Formula & Symmetry & System & Method & Remark & Electron effective mass m* [m0] \\
\hline
SrPb2Se3 & Immm & - & DFT (r2SCAN) & doubtful & 0.22 \\
monoclinic MoTlOCl$_{4}$ & C2 & - & MS-PBEl & doubtful & 1.39 \\
tetragonal RbCl$_{2}$F & P4/mmm & - & DFT (PBEsol) & - & 0.46 \\
orthorhombic Rb$_{2}$CuAuIBr$_{5}$ & Fmm2 & - & DFT (PBEsol) & - & 0.26 \\
orthorhombic Sr$_{3}$PSb & Pmmn & - & hybrid DFT (HSE06) & - & 0.49 \\
monoclinic SrAuSbTe$_{3}$ & P2$_{1}$/m & - & DFT (PBEsol) & - & 0.22 \\
rhombohedral FrKI$_{2}$ & R-3m & - & DFT (PBEsol) & - & 0.31 \\
monoclinic TlZnCl$_{3}$ & C2/m & - & DFT (PBEsol) & - & 0.60 \\
Al3InGa4P6Sb2 & Pm & - & DFT (r2SCAN) & doubtful: the gap is so narrow that the bands may be inverted & 0.14 \\
monoclinic La$_{4}$N$_{2}$SSe$_{2}$ & C2/m & - & GAM & doubtful & 1.05 \\
CaAg2SiSe4 & I222 & - & r2SCAN+D3(BJ) & - & 0.22 \\
rhombohedral KIrS$_{2}$ & R3m & - & r2SCAN+SOC & - & 0.45 \\
triclinic BaCuO$_{4}$ & P-1 & - & EV93 & doubtful & 2.91 \\
tetragonal ordered Zn$_{0.2}$Cd$_{0.8}$S & I-4 & - & DFT (PBEsol) & - & 0.12 \\
tetragonal Cs$_{10}$AgAuO$_{4}$Te$_{2}$ & I4/mmm & - & MS2 & doubtful & 1.07 \\
triclinic AlIn$_{2}$Se$_{3}$ & P1 & - & vdW-DF-C09 & - & 0.14 \\
triclinic HgPF$_{6}$Br & P1 & two-dimensional (2D) nanosheet, 1-layer-thick film & HSE06+D3 & - & 0.47 \\
monoclinic ordered W$_{0.5}$Mo$_{0.5}$S$_{0.5}$Se$_{1.5}$ & P2$_{1}$/m & - & HISS & doubtful & 0.77 \\
trigonal K$_{2}$CuCoH$_{6}$ & P-3m1 & - & DFT (r2SCAN) & - & 0.84 \\
Hf3SiO8 & Immm & - & DFT (PBEsol) & - & 0.79 \\
In2SeS4 & C2/m & - & MS-PBEl & - & 0.34 \\
ZrSnPtS6 & Cm & sheet, 2 layers & r2SCAN+rVV10 & - & 1.19 \\
Mg6SeS2Te3 & P31m & - & r2SCAN-L & - & 0.26 \\
monoclinic ordered W$_{0.5}$Mo$_{0.5}$S$_{1.5}$Se$_{0.5}$ & C2/m & - & r2SCAN+D3(BJ) & - & 0.57 \\